| crystal | symmetry | case | method | remark | result |
|---|---|---|---|---|---|
| AgF₂H | R-3m | - | DFT (PBEsol) | - | electron effective mass m* 0.55 mₑ |
| S₇TeVW₃ | P3m1 | ferromagnetic order | r²SCAN+D3(BJ) | - | magnetization M 0.1 μB/atom |
| NbSi₄Ti | F222 | under uniaxial strain of -2.4% in the [010] direction | MACE-MPA-0 (machine-learned potential) | - | volume 14 Å3/atom |
| CuFe₃Ni₇Pt | Pmmm | - | vdW-DF2 | - | calculated band gap Eg 0.0 eV |
| ordered AlP₀.₅Sb₀.₅ | P1 | - | DFT (PBEsol) | - | ΔE relative to the I-42d configuration 26.57 meV/atom |
| Ag₅O₄SSb | P4/nmm | - | TM | - | near-Fermi-level density of states (DOS, window half-width ≈ 0.4 eV) 0.137 states/eV per atom |
| B₂ScW | Amm2 | - | v2-sregTM | - | near-Fermi-level density of states (DOS, window half-width ≈ 0.2 eV) 0.337 states/eV per atom |
| Ge₂In | I4/mmm | - | HSE06 hybrid DFT | doubtful: it relaxed to a cell whose proportions differ from the given one's by over 8% | near-Fermi-level density of states (DOS, window half-width ≈ 0.2 eV) 0.385 states/eV per atom; average vF 12.82 10⁵ m/s |